Within r2SCAN+rVV10, a single Ir adatom at a close-packed step of V(110) (remark: this method missed its lab check on barriers) is found to have an E_hop for descent over the step (from the upper edge) of 1.971 eV and a push-out barrier for step descent, from the upper edge of 0.318 eV.